{"compound": "Ca", "space_group": "Im-3m", "method": "r²SCAN", "density of states within about 0.2 eV of the Fermi level [states/eV per atom]": 1.401, "mean Fermi velocity [10⁵ m/s]": 4.175, "elastic constant C11 [GPa]": 14.28, "elastic constant C12 [GPa]": 16.70, "elastic constant C44 [GPa]": 11.76}